Computed values

CrSeI in P2$_{1}$/m, 2D sheet, 2L by r2SCAN+SOC => largest single-site spin moment (m$_{max}$) 3.221 μ_B, max. abs. orbital moment on a single atom 0.015 μ_B
NaAg$_{3}$Al$_{2}$B$_{2}$S$_{8}$ in C2 by GGA-PBEsol => orientationally averaged effective hole mass (harmonic average) 1.187 mₑ, median optical transition energy 5.835 eV